Computed values

compound & symmetry & system & theory & surface energy [J/m^2] \\
\hline
SrLa4Ti4O15 & P-3c1, No. 165 & (0001) facet & DFT (PBEsol) & 0.85 \\